Calculated properties

clean Si0.5Ge0.5(100)-p(2×2) with buckled dimers, C atom (in C8H13Pt; bonded to 3 C) of reacted Pt(MeCp)Me3 (split into C8H13Pt (on Ge and Si) and CH3 (on Si)), surface coverage 0.82 nm⁻² by r2SCAN on r2SCAN+rVV10 geometries (remark: one random arrangement of the alloy; other products may be lower) → C Bader charge (ground state) -0.12 e
bare (-111) surface of monoclinic ZrO2, C atom (bonded to H, O and 2 C) of intact adsorbed AlMe2(OiPr), surface coverage 0.75 nm⁻² by r2SCAN on r2SCAN+rVV10 geometries → C Bader charge (ground state) 0.55 e, Bader atomic charge q(C) in the core-hole final state, hole charge counted -0.57 e, core-hole-induced increase in the adsorbate's Bader electron count (overestimates CT) 0.15